Crystal  Symmetry  Case  Method  Remark  Result
moly disilicide  I4/mmm, No. 139  ruthenium interstitial (Ruᵢ)  DFT-r2SCAN  -  Bader charge on Ru -2.65 e; magnetic moment on the Ru atom 0.0 Bohr magnetons; relaxation volume 26.9 Å³; nearest Ru–Si separation 2.15 Å; nearest Ru–Mo separation 2.66 Å
bare Ru(0001) surface  -  Ru atom (in C12H13Ru; bonded to 8 C, and to 3 Ru of the surface) of reacted (benzene)(1,3-cyclohexadiene)ruthenium (split into C12H13Ru (on Ru) and H (on Ru)), 0.99 nm⁻² coverage  r²SCAN on r²SCAN+rVV10 geometries  other products may be lower  Bader atomic charge q(Ru) in the electronic ground state 0.46 e; QTAIM charge of Ru in the presence of the core hole, including the hole's charge 0.15 e; extra electrons in the adsorbate's Bader volumes with the core hole relative to the ground state (overestimate of charge transfer) 0.93
nickel monoaluminide  Pm-3m, No. 221  Ru_Ni at the (110) APB, displacement vector 1/2[1-11], after lateral displacement from the ideal structure  DFT-r2SCAN  -  Bader charge on Ru at the site closest to the fault plane -2.94 e; shortest interatomic distance from Ru at the site adjacent to the fault plane (closest site) 2.499 Å; Bader charge of Ru far from the fault -3.13 e; d_NN(Ru) far from the fault 2.513 Å; defect relaxation volume away from the fault, in the bulk-like region 3.7 Å³
HfN  Fm-3m  Ru on N's site  DFT-r2SCAN  -  Bader charge on Ru -2.01 e; magnetic moment on the Ru atom 0.0 Bohr magnetons; relaxation volume 15.9 Å³; nearest Ru–Hf separation 2.42 Å